orthorhombic LaMgPtAl [Amm2, #38]
functional: r2SCAN meta-GGA
color coordinate L*: 80
CIELAB red-green coordinate a*: -1
CIE 1976 b* coordinate: 1
CIELAB chroma C*: 1

tetragonal Zr3Mn2Au [P4/mmm, #123]
functional: r2SCAN meta-GGA
color coordinate L*: 79
CIELAB red-green coordinate a*: 1
CIE 1976 b* coordinate: 9
CIELAB chroma C*: 9

hexagonal GdPdP [P63/mmc, #194]
functional: r2SCAN meta-GGA
color coordinate L*: 73
CIELAB red-green coordinate a*: 3
CIE 1976 b* coordinate: 8
CIELAB chroma C*: 8

tetragonal La2Zn4InGa3 [P-4m2, #115]
functional: r2SCAN meta-GGA
color coordinate L*: 80
CIELAB red-green coordinate a*: 2
CIE 1976 b* coordinate: 0.00
CIELAB chroma C*: 2

tetragonal Y2AgZnAs2O2 [P-4m2, #115]
functional: r2SCAN meta-GGA
color coordinate L*: 49
CIELAB red-green coordinate a*: -7
CIE 1976 b* coordinate: -15
CIELAB chroma C*: 17

LaAu3Ga2 [C2/m]
functional: r2SCAN meta-GGA
color coordinate L*: 81
CIELAB red-green coordinate a*: 1
CIE 1976 b* coordinate: 11
CIELAB chroma C*: 11

orthorhombic CoPdRh2O6 [Cmmm, #65]
functional: r2SCAN+U
color coordinate L*: 61
CIELAB red-green coordinate a*: -5
CIE 1976 b* coordinate: -7
CIELAB chroma C*: 9

ScRuAuZn [Pmmm]
functional: r2SCAN meta-GGA
color coordinate L*: 80
CIELAB red-green coordinate a*: 2
CIE 1976 b* coordinate: 4
CIELAB chroma C*: 5

orthorhombic PdCu6Ge2 [Immm, #71]
functional: r2SCAN meta-GGA
color coordinate L*: 81
CIELAB red-green coordinate a*: 2
CIE 1976 b* coordinate: 4
CIELAB chroma C*: 5

orthorhombic ScHfSi4 [Amm2, #38]
functional: r2SCAN meta-GGA
color coordinate L*: 79
CIELAB red-green coordinate a*: 0.00
CIE 1976 b* coordinate: 4
CIELAB chroma C*: 4

cubic Y2RuCu [Fm-3m, #225]
functional: r2SCAN meta-GGA
color coordinate L*: 76
CIELAB red-green coordinate a*: 1
CIE 1976 b* coordinate: 4
CIELAB chroma C*: 4

tetragonal LaCoAl4Si2 [P4/mmm, #123]
functional: r2SCAN meta-GGA
color coordinate L*: 78
CIELAB red-green coordinate a*: -1
CIE 1976 b* coordinate: 0.00
CIELAB chroma C*: 1

monoclinic NiCu8Au2 [C2/m, #12]
functional: r2SCAN meta-GGA
color coordinate L*: 84
CIELAB red-green coordinate a*: 0.00
CIE 1976 b* coordinate: 7
CIELAB chroma C*: 7

SrPd4Ga2Al [R-3m]
functional: r2SCAN meta-GGA
color coordinate L*: 84
CIELAB red-green coordinate a*: 2
CIE 1976 b* coordinate: 15
CIELAB chroma C*: 15

ZnAl4 [R-3m]
functional: r2SCAN meta-GGA
color coordinate L*: 95
CIELAB red-green coordinate a*: -1
CIE 1976 b* coordinate: -1
CIELAB chroma C*: 1

rhombohedral La8AsP3S4 [R-3m, #166]
functional: r2SCAN+rVV10
color coordinate L*: 54
CIELAB red-green coordinate a*: -10
CIE 1976 b* coordinate: -10
CIELAB chroma C*: 14

CsCl-type TmIr
functional: r2SCAN meta-GGA
color coordinate L*: 83
CIELAB red-green coordinate a*: -4
CIE 1976 b* coordinate: 36
CIELAB chroma C*: 36

orthorhombic Mg6RhAg5 [Immm, #71]
functional: r2SCAN meta-GGA
color coordinate L*: 84
CIELAB red-green coordinate a*: 5
CIE 1976 b* coordinate: -6
CIELAB chroma C*: 7

AgAuSe [C2/m]
functional: r2SCAN meta-GGA
color coordinate L*: 66
CIELAB red-green coordinate a*: 3
CIE 1976 b* coordinate: -1
CIELAB chroma C*: 3

Sr3Al2Ge2 [C2/m]
functional: r2SCAN meta-GGA
color coordinate L*: 70
CIELAB red-green coordinate a*: 1
CIE 1976 b* coordinate: -2
CIELAB chroma C*: 2

La2Ni3PtSb4 [P-4m2]
functional: r2SCAN meta-GGA
color coordinate L*: 75
CIELAB red-green coordinate a*: 0.00
CIE 1976 b* coordinate: 5
CIELAB chroma C*: 5

tetragonal La2RhIr4Ge3 [P-4m2, #115]
functional: r2SCAN meta-GGA
color coordinate L*: 75
CIELAB red-green coordinate a*: 1
CIE 1976 b* coordinate: 5
CIELAB chroma C*: 5

cubic ScCo4In [F-43m, #216]
functional: r2SCAN meta-GGA
color coordinate L*: 80
CIELAB red-green coordinate a*: 4
CIE 1976 b* coordinate: 2
CIELAB chroma C*: 4

tetragonal Pd8In2Te [P4/mmm, #123]
functional: r2SCAN meta-GGA
color coordinate L*: 85
CIELAB red-green coordinate a*: 1
CIE 1976 b* coordinate: 6
CIELAB chroma C*: 6

LaPd2In3 [P6/mmm]
functional: r2SCAN meta-GGA
color coordinate L*: 74
CIELAB red-green coordinate a*: 11
CIE 1976 b* coordinate: 5
CIELAB chroma C*: 12

SrRh2GaSi [P4/nmm]
functional: r2SCAN meta-GGA
color coordinate L*: 79
CIELAB red-green coordinate a*: 2
CIE 1976 b* coordinate: 5
CIELAB chroma C*: 5

Nb2RhIr3 [Cmmm]
functional: r2SCAN meta-GGA
color coordinate L*: 83
CIELAB red-green coordinate a*: 1
CIE 1976 b* coordinate: -1
CIELAB chroma C*: 2

Ni2NbSb [P63/mmc]
functional: r2SCAN meta-GGA
color coordinate L*: 78
CIELAB red-green coordinate a*: 2
CIE 1976 b* coordinate: 0.00
CIELAB chroma C*: 2

YbOs2P2 [I4/mmm]
functional: r2SCAN meta-GGA
color coordinate L*: 69
CIELAB red-green coordinate a*: 0.00
CIE 1976 b* coordinate: -3
CIELAB chroma C*: 3

hexagonal Ca2Rh3Si [P63/mmc, #194]
functional: r2SCAN meta-GGA
color coordinate L*: 80
CIELAB red-green coordinate a*: -3
CIE 1976 b* coordinate: 4
CIELAB chroma C*: 5

tetragonal ScZrAu2 [P4/mmm, #123]
functional: r2SCAN meta-GGA
color coordinate L*: 72
CIELAB red-green coordinate a*: 4
CIE 1976 b* coordinate: 16
CIELAB chroma C*: 17

tetragonal Nb4VRu5 [P4/mmm, #123]
functional: r2SCAN meta-GGA
color coordinate L*: 81
CIELAB red-green coordinate a*: 0.00
CIE 1976 b* coordinate: -2
CIELAB chroma C*: 2